Simulation summary

Sc₃YIn₂Ga₃N₉ [P31m, No. 157] was studied in DFT-PBEsol, where its electron effective mass m* equals 0.56 m_e. Within r²SCAN+rVV10, W₂MoGe₂Si₄ [Cm, No. 8] (remark: doubtful: it includes the strain energy of another functional's geometry) is found to have an E_f of -0.23 eV atom⁻¹. Eu₃Rh₈C₆ [Fmmm, No. 69] was studied in PBE+U, where its a-axis lattice constant equals 5.436 Å, its lattice parameter b equals 10.22 Å and its c-axis length equals 16.70 Å. ordered AlP₀.₆As₀.₄ [R3m, No. 160] was studied in DFT-PBE, where its hole conductivity effective mass (directional harmonic mean) equals 0.302 m_e, its arithmetic mean of the Voigt and Reuss shear moduli equals 44.02 GPa, its E_VRH equals 110.7 GPa, its C11 equals 143.0 GPa and its C12 equals 47.13 GPa. Within DFT-r2SCAN, Nb2CAs MAX phase [P63/mmc] (+2.4% biaxial strain in the (0001) plane) is found to have an out-of-plane strain ε_⊥ for the (0001) orientation of -1.826 %. Within PET-OMAD-S (machine-learned potential), ScAl4GaN6 [P3m1] is found to have an atomic volume of 11.2 Å³/atom. A sheet of Bi3AsSe6 was studied in DFT-r2SCAN, where its electron effective mass m* equals 0.14 m_e. Within PET-MAD-S 1.6 (machine-learned potential), TaNbO₅ [Cm, No. 8] (-2.25% (001) biaxial strain) is found to have an atomic volume of 17.1 Å³/atom. Within PBE+U, GdTl₉S₆ [I4/m, No. 87] is found to have an a-axis lattice constant of 8.332 Å and a c-axis length of 13.76 Å. Within PBE+U, Na2Cr2B2O7 [P21/m] is found to have an a-axis lattice constant of 4.966 Å, a lattice parameter b of 12.89 Å, a c-axis length of 5.012 Å and a β (conventional cell) of 111.5 °. Within DFT-PBE, H₂ZrTeO₆ [R3̄, No. 148] is found to have a computed bandgap of 2.50 eV. In₃Ga₂BN₆ [P3m1, No. 156] (at 7.5 GPa) was studied in HSE06@PBE, where its computed minimum direct band gap equals 1.304 eV. Mn₂BiBr [P3m1, No. 156] was studied in DFT-PBE (remark: doubtful), where its E_f equals 0.18 eV atom⁻¹. Within DFT (LDA), GaAlP2 [P3m1] (at 5 GPa) is found to have a dilatation ΔV/V of -4.890 %. Within DFT-PBEsol, SnCSi₂Se₈ [P3m1, No. 156] is found to have a crystal density of 2.326 g cm⁻³, a mean NN distance of 2.145 Å, an a-axis lattice constant of 7.051 Å, a c-axis length of 13.57 Å and an avg. 1NN shell distance (Se site) of 2.170 Å. Within PBE+D3(BJ), TaMoS4 [P-6m2] (at 1.5 GPa) is found to have an a-axis lattice constant of 3.212 Å, a c-axis length of 11.80 Å, a crystal density of 6.383 g cm⁻³, a mean NN distance of 2.427 Å, a shortest Mo nearest-neighbour distance of 2.409 Å and a longest Mo–neighbour distance in the first coordination sphere of 2.409 Å. beta-trigermanium tetranitride (+2% biaxial strain in (0001), no Poisson relaxation) was studied in BLYP, where its electron effective mass m* equals 0.19 m_e. In2AlAs3 [P-3m1] was studied in vdW-DF-cx, where its electronic density of states near the Fermi level (within about 0.2 eV) equals 0.537 states/eV per atom. fcc nickel (+0.75% (001) biaxial strain) was studied in WC, where its magnetization M equals 0.65 μB per atom. Measurements on unstrained Ni (Fm-3m) find a saturation moment per atom of 0.6 μB (bulk). Within PBE0, ordered Hf₀.₅Zr₀.₅S₁.₇₅Se₀.₂₅ [Cm, No. 8] is found to have a computed bandgap of 1.90 eV. Pd6GeSi2 [P-62m] (+1% biaxial strain in the (0001) plane) was studied in MACE-MPA-0 (machine-learned potential), where its ΔE vs. the undeformed cell equals 0.906 meV per atom and its mean in-plane stress (negative in compression) equals 0.938 GPa. BaSnZr₂O₆ [Pmm2, No. 25] was studied in DFT-PBE, where its crystal density equals 5.894 g cm⁻³, its mean NN distance equals 2.168 Å, its a-axis lattice constant equals 4.196 Å, its lattice parameter b equals 8.395 Å, its c-axis length equals 4.275 Å and its average of the 8 shortest interatomic distances from the Ba site equals 2.883 Å. Al5P4Bi [I-4] was studied in PET-OMat-S (machine-learned potential), where its E_f equals -0.44 eV atom⁻¹. Within DFT-PBE, a two-dimensional crystal of TiPtS₃Se (remark: doubtful) is found to have a conduction band minimum below the vacuum level of 5.25 eV.